Ge<sub>2</sub>SSb<sub>2</sub>SeTe<sub>3</sub> (Cm), at 4 GPa | r2SCAN meta-GGA | lattice constant a 12.87 Å | lattice constant b 5.730 Å | lattice constant c 9.139 Å | density 6.085 g/cm³ | mean distance to the nearest neighbour 2.679 Å | shortest distance from S to its first shell of neighbours 2.560 Å
Co<sub>3</sub>Ni<sub>2</sub>Pd<sub>5</sub> (P3m1) | GGA-PBE | lattice constant a 2.686 Å | lattice constant c 21.37 Å | density 10.27 g/cm³ | mean distance to the nearest neighbour 2.557 Å | shortest distance from Pd to its first shell of neighbours 2.603 Å | longest distance from Pd to its first shell of neighbours 2.854 Å
TaGeSi (P3212) | r2SCAN meta-GGA | lattice constant a 4.876 Å | lattice constant c 6.652 Å | density 10.24 g/cm³ | mean distance to the nearest neighbour 2.613 Å
Zn2SnGeO6 (R3), +0.75% biaxial strain in the (0001) plane | GGA-PBE | lattice constant a 5.254 Å | lattice constant c 13.68 Å | density 6.371 g/cm³ | mean distance to the nearest neighbour 1.972 Å | shortest distance from Zn to its first shell of neighbours 2.009 Å | longest distance from Zn to its first shell of neighbours 2.028 Å
Cu4SnSiO8 (P2/m), -3% biaxial strain in the (001) plane | GGA-PBE | lattice constant a 5.025 Å | lattice constant b 2.846 Å | lattice constant c 10.13 Å | density 6.085 g/cm³ | mean distance to the nearest neighbour 1.903 Å | shortest distance from Sn to its first shell of neighbours 2.026 Å
Ti2HgC2 (P4mm), -0.75% uniaxial strain along [110] | GGA-PBE | lattice constant a 3.997 Å | lattice constant c 5.362 Å | density 6.212 g/cm³ | mean distance to the nearest neighbour 2.105 Å | shortest distance from Hg to its first shell of neighbours 2.227 Å | longest distance from Hg to its first shell of neighbours 2.227 Å
O<sub>4</sub>SiSn (P2) | GGA-PBEsol | lattice constant a 5.744 Å | lattice constant b 5.271 Å | lattice constant c 8.400 Å | density 4.171 g/cm³ | mean distance to the nearest neighbour 1.721 Å | β of the conventional cell 98.09 °
TiTaNbC3 (I4mm) | GGA-PBEsol | lattice constant a 3.115 Å | lattice constant c 13.19 Å | density 9.283 g/cm³ | mean distance to the nearest neighbour 2.163 Å